[DFT (PBEsol)] GaYO3 (P3m1) (remark: doubtful): hole eff. mass (directional harmonic avg.) = 1.348 m_e
[r²SCAN+rVV10] PbSnSSe (Amm2), +1.6% [100] uniaxial strain, lateral dimensions fixed: hole eff. mass (directional harmonic avg.) = 0.173 m_e
[DFT (PBEsol)] Pb3ZrTi2O9 (P4/mmm): hole eff. mass (directional harmonic avg.) = 0.427 m_e
[PBE+D3(BJ)] 2H-WSSe (P6_3mc), (0001) in-plane biaxial strain of +1%: hole eff. mass (directional harmonic avg.) = 0.672 m_e, strain energy per atom = 3.025 meV per atom, mean in-plane normal stress in the tension-positive convention = 2.568 GPa
[rVV10] SnPtS4 (P-3m1), (0001) in-plane biaxial strain of +0.75%: hole eff. mass (directional harmonic avg.) = 1.150 m_e
[DFT (PBE)] β-yttrium pyrosilicate, (100) in-plane biaxial strain of +1.6% (remark: doubtful): hole eff. mass (directional harmonic avg.) = 3.175 m_e
[DFT (PBE)] BaTiO3 (Amm2), +2.4% biaxial strain in the (001) plane: hole eff. mass (directional harmonic avg.) = 1.284 m_e
[DFT (PBE)] Zn4GeSiO8 (I-4) (remark: doubtful): hole eff. mass (directional harmonic avg.) = 2.801 m_e